Simulation summary

Calculations on O on C's site next to a vacancy of C in C in Fd-3m (in its lowest form at each charge) with DFT-r2SCAN (remark: the spin is unsure) yield a charge-state transition level (0/-) referenced to the VBM of 2.33 eV, a rate of change with pressure of E_T − E_V for the (0/-1) level of 10 meV/GPa and a pressure coefficient of E_C − ε(0/-1) of -5 meV/GPa.

Calculations on interstitial Ag in zinc-blende BP in F-43m with DFT-HSE06 (remark: a lower state may be missing; this method missed its lab check) yield a highest thermodynamically stable charge state of 1 e and a lowest charge state that is stable of 0.00 e.